Simulation summary

DFT-HSE06 predicts that C on Al's site next to Mg on Al's site in alpha-Al2O3 (R-3c) (charge +3, spin 3/2, about C1 symmetry, nucleus: O with 3 Al at 1.88 to 2.02 Å, with the most spin) (remark: the ground state is unsure) has a N<sub>p</sub>↑ − N<sub>p</sub>↓ in the atom's PAW sphere of 0.640 electrons.
ωB97X-D3(BJ) predicts that gaseous CoH(CH3)(CO)3 (remark: a species has a lower, rearranged form) has a permanent dipole moment of 1.14 D.
HSE06-D3//r²SCAN+rVV10 predicts that acetic acid adsorbed on bare tetragonal SrTiO3(001), SrO-ended (coverage 0.83 per nm², intact) (remark: the real surface's reconstruction is left out; at best metastable, as a reacted form is lower in r2SCAN+rVV10) has an adsorption energy, defined as E(adsorbate/surface) − E(surface) − E(free adsorbate) of -1.94 eV.
DFT-r2SCAN gives an O atom (neighbours Ga at 1.79 Å (which has 4 O), Zn at 1.97 Å (4 O), In at 2.06 Å (5 O); 2.7 Å from the defect) at an O vacancy (charge +2; the missing O was bonded to 2 Ga and 1 Zn; nearest metals Zn at 2.6 Å, Ga at 2.9 Å, Ga at 3.0 Å, Zn at 3.1 Å and Zn at 3.2 Å) in amorphous In-Ga-Zn oxide (In:Ga:Zn = 1:1:2) (remark: not checked against measurements; a learned potential made the glass; includes a lasting rearrangement of the glass; without the cell's charged background, about 0.2 eV higher per unit of positive charge; with the core hole its sign may differ) an initial-state ΔBE(O 1s) vs. the O mean in the defect-free film of 0.66 eV and an initial-state contribution to the O 1s binding energy shift, referenced to the same atom with no defect present of 0.75 eV.